Compound, Symmetry, Case, Functional, Remark, Result
cubic Sc6Al2N, Fm-3m, -, r²SCAN, -, 1D u_rms(Sc) at 0 K 0.047 Å; 1D u_rms(Al) at 0 K 0.054 Å; 1D u_rms(N) at 0 K 0.057 Å
monoclinic LiH3As2O7, C2/m, mobile holes (h⁺), HSE06+SOC, "The holes are so heavy that they may hop rather than move in bands, which the calculation assumes", peak thermoelectric power factor per relaxation time at 300 K 4.8 ×10¹⁰ W/(m K² s); peak thermoelectric power factor per relaxation time at 600 K 7.5 ×10¹⁰ W/(m K² s); peak thermoelectric power factor per relaxation time at 900 K 8.4 ×10¹⁰ W/(m K² s)
monoclinic W6PCl17, C2, -, r2SCAN+U+rVV10, -, 1D u_rms(W) at 0 K 0.035 Å; 1D u_rms(P) at 0 K 0.045 Å; 1D u_rms(Cl) at 0 K 0.057 Å
CaCu3Rh4O12, Im-3, -, HSE06, -, calculated band gap 0.2 eV
monoclinic Cr2PaMoO8, C2, -, r2SCAN+U, -, magnitude of the Cr spin magnetic moment with spin-orbit coupling 2.39 Bohr magnetons; magnitude of the Mo spin magnetic moment with spin-orbit coupling 0.69 Bohr magnetons; total spin moment M_spin with spin–orbit coupling (SOC) 6.99 μB per formula unit
orthorhombic Mg2IrZn, Pmmn, -, r²SCAN, -, Ir NQCC (absolute value) 101 MHz; highest Ir NQR frequency 57.5 MHz
rhombohedral V3PtC, R-3m, -, r²SCAN, -, interband ε_2 at 0.5 eV 57; interband ε_2 at 0.75 eV 59; interband ε_2 at 1 eV 49; interband ε_2 at 1.25 eV 36; interband ε_2 at 1.5 eV 33; interband ε_2 at 2 eV 24
C15 PrPt2, -, -, HSE06, -, thermoelectric power of the undoped crystal at 300 K 6 uV/K; thermoelectric power of the undoped crystal at 600 K 16 uV/K; thermoelectric power of the undoped crystal at 900 K 24 uV/K
CsLuS2, R-3m, -, GW (G₀W₀@r2SCAN), -, calculated direct gap E_g^dir 4.45 eV; bandgap calculated with spin–orbit coupling (SOC) 3.63 eV; calculated smallest direct gap including spin–orbit coupling (SOC) 4.40 eV
orthorhombic Ba2ZnSb2, Ibam, -, r2SCAN+rVV10 and r2SCAN, -, h⁺ polaron eff. mass 0.61 m0
orthorhombic Ba2InGaO5, Imma, "Mg atom occupying a Ga lattice site, growth conditions most conducive to defect formation", r2SCAN with HSE06 band edges, -, formation energy (E_F = E_g/2) -0.14 eV
ZnInGaO4, R3m, Re on Zn's site, r2SCAN with HSE06 band edges, -, E(4+/3+) - E_VBM 1.25 eV; E_CBM - E(4+/3+) 1.75 eV; E(3+/2+) - E_VBM 2.75 eV; E_CBM - E(3+/2+) 0.26 eV
beta-HfB2O5, -, -, r²SCAN, -, electron polaron effective mass 7.0 m0
trigonal TlCrSnCl6, P312, -, r2SCAN+SOC, -, m_orb(Cr) for M ∥ [0 1 −0.03] -0.019 Bohr magnetons; m_orb(Cr) for M ∥ [210] -0.019 Bohr magnetons
rhombohedral BaBi2O4, R-3m, -, r2SCAN+rVV10 and r2SCAN, -, electron polaron effective mass 4.6 m0
La2RhIrGe2, Pmc21, -, r²SCAN, -, iridium electric field gradient (V_zz) 25.6 ×10²¹ V/m²; EFG asymmetry parameter η at the Ir site 0.09; Ir NQCC (absolute value) 506 MHz; highest Ir NQR frequency 253 MHz